DFT results

1. RhF6 adsorbed on C2H5-precovered Rh(111) with 5.0 C2H5 per nm², lateral cell area: 1.01 nm²: rev-vdW-DF2 shortest bond from adsorbate F to surface Rh 2.08 Å, longest Rh-F bond length within the adsorbate 2.03 Å